## Mg4Pt3Ag (R-3m)
r2SCAN results
interband ε2 (3 eV): 6.4
interband ε2 (5 eV): 3.5

## Ag$_{2}$F$_{3}$ (R-3c, No. 167)
r2SCAN results
states at the Fermi level per eV per atom of its element (Ag 4d): 0.99
states at the Fermi level per eV per atom of its element (F 2p): 0.34

## Hf3VIr12 (P4/mmm)
r2SCAN results
calculated band gap: 0.0 eV

## Pt5Cu (Cmmm)
r2SCAN results
electrons per atom (filled shells, Pt 5d): 9.0
band centre from the Fermi level (filled shells, Pt 5d): -3.39 eV
electrons per atom (filled shells, Cu 3d): 9.7
band centre from the Fermi level (filled shells, Cu 3d): -2.18 eV

## CHF$_{2}$KO$_{4}$S$_{2}$ (P2$_{1}$/c, No. 14)
r2SCAN+rVV10 results
mean Bader basin volume (K): 19.3 Å³
mean Bader basin volume (H): 4.9 Å³
mean Bader basin volume (C): 13.3 Å³
mean Bader basin volume (S): 5.7 Å³
mean Bader basin volume (O): 17.4 Å³
mean Bader basin volume (F): 15.1 Å³

## CaLaPd$_{5}$P$_{2}$ (P4/mmm, No. 123)
r2SCAN results
interband ε2 (0.5 eV): 37
interband ε2 (0.75 eV): 41
interband ε2 (1 eV): 35
interband ε2 (1.25 eV): 30
interband ε2 (1.5 eV): 33
interband ε2 (2 eV): 18

## Nd$_{3}$Tl (Pm-3m, No. 221)
r2SCAN results
nearest neighbours (Nd–Nd): 3.53 Å
nearest neighbours (Nd–Tl): 3.53 Å

## Li3YNp2Se6 (C2/m)
r2SCAN results
volume: 24 Å³ per atom

## AgBiBr4 (P2/m)
r2SCAN+rVV10 results
nearest neighbours (Ag–Br): 2.83 Å
nearest neighbours (Bi–Br): 2.84 Å

## Hf$_{2}$ZrAl (P4/mmm, No. 123)
r2SCAN results
interband ε2 (0.5 eV): 62
interband ε2 (0.75 eV): 59
interband ε2 (1 eV): 55
interband ε2 (1.25 eV): 41
interband ε2 (1.5 eV): 31
interband ε2 (2 eV): 26

## KLiPbSe$_{2}$ (C2/m, No. 12)
HSE06 results
calculated band gap: 2.0 eV

## BiIn$_{2}$Se$_{4}$ (I4/m, No. 87)
r2SCAN+rVV10 results
mean Bader charge (Bi): 0.86 e
mean Bader charge (In): 1.13 e
mean Bader charge (Se): -0.78 e

## Rb$_{2}$PuF$_{6}$ (P-3m1, No. 164)
HSE06 results
calculated band gap: 4.0 eV

## KLiNd2Mo4O16 (C2/c)
r2SCAN results
mean Bader basin volume (K): 19.8 Å³
mean Bader basin volume (Li): 3.3 Å³
mean Bader basin volume (Nd): 15.9 Å³
mean Bader basin volume (Mo): 9.8 Å³
mean Bader basin volume (O): 14.8 Å³

## Na$_{2}$CrPa$_{2}$Se$_{6}$ (P-1, No. 2)
r2SCAN+rVV10 results
electron density of states mass: 7.5 m_e
effective density of conduction states at 300 K: 5.1e+20 per cm³
distance to the next conduction band of its spin: 0.13 eV
hole density of states mass: 20 m_e
effective density of valence states at 300 K: 2.3e+21 per cm³
distance to the next valence band of its spin: 0.08 eV

## hilgardite-type Ba$_{2}$B$_{5}$O$_{9}$Cl
r2SCAN results
mean Bader charge (Ba): 1.66 e
mean Bader charge (B): 2.43 e
mean Bader charge (O): -1.63 e
mean Bader charge (Cl): -0.80 e

## Ca$_{5}$AuSn$_{4}$ (P4/mmm, No. 123)
r2SCAN results
energy of formation: -0.7 eV per atom

## Cu2O(AsO4) (Pc)
r2SCAN shifted to the HSE06 gap results
calculated onset above band gap: 0.08 eV
onset of direct absorption at 10 per μm: 1.38 eV
direct absorption at 589 nm: 41 per μm
efficiency of an ideal solar cell 0.5 μm thick by direct absorption: 31.2 %

## InCr$_{2}$F$_{6}$ (C2, No. 5)
r2SCAN+U results
electron density of states mass: 8.5 m_e
effective density of conduction states at 300 K: 6.2e+20 per cm³
distance to the next conduction band of its spin: 0.07 eV
hole density of states mass: 29 m_e
effective density of valence states at 300 K: 3.9e+21 per cm³
distance to the next valence band of its spin: 0.91 eV

## La$_{2}$Pt$_{4}$InSn (P-3m1, No. 164)
r2SCAN results
plasma frequency: 4.66 eV
rms Fermi velocity: 5.96 ×10⁵ m/s
resistivity times mean free path: 14.9 ×10⁻¹⁶ Ω m²
lowest plasma frequency: 3.80 eV
highest plasma frequency: 5.03 eV
resistivity times mean free path along best axis: 13.1 ×10⁻¹⁶ Ω m²

## Mg$_{2}$CrO$_{2}$(BO$_{3}$) (Pbam, No. 55)
r2SCAN+U results
shear modulus: 99.1 GPa
Young's modulus: 250 GPa
Poisson ratio: 0.26
density: 3.78 g/cm³
hydrostatic bulk modulus: 173 GPa
universal anisotropy index: 0.85

## Ti2ZnB2 (Cmmm)
r2SCAN results
absorption of a small sphere in water (400 to 700 nm): 13 μm²/μm³
absorption of a small sphere in water (700 to 1350 nm): 5.5 μm²/μm³

## KHgRuBr$_{6}$ (P312, No. 149)
r2SCAN+rVV10 shifted to the HSE06 gap results
calculated onset above band gap: 0.12 eV
onset of direct absorption at 10 per μm: 1.95 eV
direct absorption at 589 nm: 2.8 per μm
efficiency of an ideal solar cell 0.5 μm thick by direct absorption: 23.5 %

## Pd$_{6}$PtSi (R-3, No. 148)
r2SCAN results
permittivity at 633 nm (ε1): -8.3
permittivity at 633 nm (ε2): 19